PBEsol + Boltzmann transport with a constant mean free path gives PdBi2 (I4/mmm) (r2SCAN structure) (remark: not checked against measurements; without dispersion, so weakly bound layers or chains may lie too far apart; the lattice has imaginary phonons at 295 K in one or more functionals) a transverse orbital magnetoresistance Δρ/ρ at Bλ = 100 T nm (averaged over three axes) of 1.2 %, a transverse orbital magnetoresistance Δρ/ρ at Bλ = 1000 T nm (averaged over three axes) of 41 %, a relative resistivity change from orbital motion in a longitudinal magnetic field, averaged over three axes at Bℓ = 100 T nm of 0.66 % and a relative resistivity change from orbital motion in a longitudinal magnetic field, averaged over three axes at Bℓ = 1000 T nm of 19 %.

RPBE//rev-vdW-DF2 predicts that the reaction Al(N(CH3)2)(Cp)* → Al(N(CH3)2)* + (Cp)* on Al/Rh-terminated RhAl(110) (remark: no saddle, and the path may rise further) has an energy barrier of the proposed pathway from the adsorbed reactant of 0.13 eV.